harmonic transition-state theory on r2SCAN+rVV10//rev-vdW-DF2 run on the reaction Ru(C6H6)(chd)* → Ru(cyclo[CCHCHCHCHCH])(chd)* + H* on Ru(10-15), chd: 1,3-cyclohexadiene (remark: the same calculation in rev-vdW-DF2 missed its lab check on barriers) finished: log10 of the forward rate coefficient in s⁻¹ at 200 °C = 11.6, log10 of the forward rate coefficient in s⁻¹ at 300 °C = 11.9, log10 of the forward rate coefficient in s⁻¹ at 400 °C = 12.1, common logarithm of the rate constant of the back reaction in s⁻¹ per site, at 300 °C and unit coverages = -7.0, log10 γ at 300 °C, γ = reaction probability per gas-surface collision = 0.0
harmonic transition-state theory on optB88-vdW//rev-vdW-DF2 run on reaction Mo(CH2CHCH2)Cp(CO)2* → MoCp(CO)2* + CH2CHCH2* on Mo(321) (remark: the same calculation in rev-vdW-DF2 missed its lab check on barriers; the barrier may be far too high, as the path may not begin at the reactant's lowest pose; no saddle was found on the path) finished: log10 of the forward rate coefficient in s⁻¹ at 200 °C = 4.8, log10 of the forward rate coefficient in s⁻¹ at 300 °C = 6.4, log10 of the forward rate coefficient in s⁻¹ at 400 °C = 7.6, common logarithm of the rate constant of the back reaction in s⁻¹ per site, at 300 °C and unit coverages = -5.1, log10 γ at 300 °C, γ = reaction probability per gas-surface collision = 0.0